First-principles data

Formula & Space group & System & Theory & ΔV/V [%] \\
\hline
Si3Ge2Sn & I-4m2 & at 2 GPa & DFT-r2SCAN & -2.425 \\
Al$_2$BAs$_3$ & P3m1 & at 1.5 GPa & DFT-r2SCAN & -1.694 \\
IrAgCu$_2$ & P4/mmm & at 2.5 GPa & DFT-r2SCAN & -1.393 \\
MgAcGeBr & R-3m & at 1 GPa & r2SCAN+D3(BJ) & -3.233 \\
TiSi$_3$C$_4$ & P$\bar{4}$m2 & at 8 GPa & DFT-r2SCAN & -3.520 \\
ZrVAg & P4/nmm & at 2.5 GPa & DFT-r2SCAN & -2.037 \\
ScAlN$_2$ & R3m & at 12 GPa & DFT-r2SCAN & -6.090 \\
TiNiPd$_2$ & P4/mmm & at 3 GPa & DFT-r2SCAN & -1.431 \\
H4NF & P63mc & at 9 GPa & DFT-HSE06 & -24.49 \\
ScInN$_2$ & R$\bar{3}$m & at 2 GPa & DFT-PBEsol & -0.996 \\
GeSi$_4$ & I$\bar{4}$m2 & at 1.5 GPa & DFT-HSE06 & -1.544 \\
AlBP$_2$ & P$\bar{4}$m2 & at 4 GPa & DFT-r2SCAN & -3.157 \\
Cd$_3$ZnS$_2$Te$_2$ & P3m1 & at 6 GPa & DFT-HSE06 & -9.306 \\
Al4BAs3Sb2 & R3m & at 2 GPa & DFT-r2SCAN & -2.741 \\
CdZn$_3$SeTe$_3$ & R3m & at 2 GPa & DFT-r2SCAN & -3.595 \\
Ni2AuSn2 & P3m1 & at 3 GPa & DFT-r2SCAN & -2.153 \\